Calculated properties

According to r2SCAN meta-GGA, Rh2GaAl in P4/mmm has an elastic tensor component C11 of 324 GPa, an elastic tensor component C12 of 164 GPa, an elastic tensor component C13 of 159 GPa, an elastic tensor component C33 of 330 GPa, an elastic tensor component C44 of 107 GPa and an elastic tensor component C66 of 108 GPa.
At the HSE06 hybrid DFT level, Ba6P3Br2Cl in P-3m1 shows a theoretical energy band gap of 1.9 eV.